Calculated properties

GaSbO3 in R-3 | HSE06 | calculated band gap 4.3 eV